The (001) surface of Sb8Te [C2/m] was studied in r²SCAN+rVV10, where its surface energy per unit area equals 0.2 J m⁻².
Within r²SCAN+rVV10, Na4RhH5(310) [#87] (remark: perhaps lowered by a distortion) is found to have a surface energy per unit area of 0.4 J m⁻².
The (211) surface of Zn4PS2I [I-42m] was studied in DFT (r2SCAN), where its surface energy per unit area equals 0.5 J m⁻².
HfTa2Co2CuInSn2(010) [#38] was studied in DFT (r2SCAN), where its surface energy per unit area equals 1.3 J m⁻².
Within DFT (r2SCAN), MgVOsIr(001) [#51] is found to have a surface energy per unit area of 1.8 J m⁻².
The (001) surface of HfSb2 [C2/m] was studied in DFT (r2SCAN), where its surface energy per unit area equals 0.3 J m⁻².
Within DFT (r2SCAN), LiAgAlBS4(100) [#82] is found to have a surface energy per unit area of 0.6 J m⁻².
Nb6I13F(101) [#36] was studied in r²SCAN+rVV10 (remark: may be polar), where its surface energy per unit area equals 0.2 J m⁻².
Cs2Bi6O3S6Cl2(100) [#12] was studied in r²SCAN+rVV10, where its surface energy per unit area equals 0.2 J m⁻².
The (01-12) surface of NbMnCo3Si [R3m] was studied in DFT (r2SCAN), where its surface energy per unit area equals 2.4 J m⁻².
Within DFT (r2SCAN), Pt3GaGe5(0001) [#156] is found to have a surface energy per unit area of 0.6 J m⁻².
The (111) surface of Fe6Al2C [Fm-3m] was studied in DFT (r2SCAN), where its surface energy per unit area equals 2.0 J m⁻².
The (201) surface of SeO2 [P42/mbc] was studied in r²SCAN+rVV10, where its surface energy per unit area equals 0.4 J m⁻².
Hf15OsO32(101) [#1] was studied in DFT (r2SCAN), where its surface energy per unit area equals 1.5 J m⁻².
Y3Co8Ge(10-10) [#194] was studied in DFT (r2SCAN), where its surface energy per unit area equals 1.5 J m⁻².
Within DFT (r2SCAN), the (001) surface of InAlF4 [I4/mcm] is found to have a surface energy per unit area of 0.1 J m⁻².